[MACE-MPA-0 (machine-learned potential)] CuAu-ordered InGaSb2 (No. 115), +2.4% strain applied along the [100] axis: strain energy per atom = 3.179 meV atom⁻¹, uniaxial normal stress (compression negative) = 1.280 GPa
[GGA-PBE] Ga3AlPAs3 (No. 38): hole eff. mass (directional harmonic avg.) = 0.125 m_e